First-principles data

compound; symmetry; case; functional; remark; result
Ta6PtAl; Pm-3; lattice parameters set to Mo6PtAl values; PBEsol; doubtful; density of states within about 0.2 eV of the Fermi level 1.197 states/eV per atom
Cd3MgSe3Te; P3m1; -; GLLB-SC; -; hole mass (harmonic mean over directions) 0.440 m_e
Ge4S2SeTe; Pm; -; GW (G0W0@PBE); -; theoretical smallest direct gap 1.033 eV
Li2BiNbO6; R3; +0.5% uniaxial strain along [0001]; PBEsol; -; volume 11.0 Å³/atom
HfTi3O8; C222; at 16 GPa; RPBE; -; mean electron effective mass 0.64 m_e
Ga5AlN5P; Cm; +0.5% uniaxial strain along [010]; PBE; -; "longest distance from N to its first shell of neighbours 2.090 Å; mean transverse strain -0.122 %"
TiGe3O8; Pmmm; -; HSE06; -; theoretical band gap 2.83 eV
BaCdSn2; Amm2; -; LAK; doubtful; mean Fermi velocity 6.506 10⁵ m/s
LiMg; P-6m2; +1.5% (10-10) biaxial strain; MEAM (force field); doubtful; volume 20.6 Å³/atom
HfTaNbN3; Imm2; +2.4% strain applied along the [001] axis; PBE; -; volume 11.3 Å³/atom
tetragonal PbTiO3; P4mm; -; GW (G0W0@PBE); -; theoretical smallest direct gap 3.946 eV
InGaS2; -; sheet; HSE06; -; theoretical smallest direct gap 2.833 eV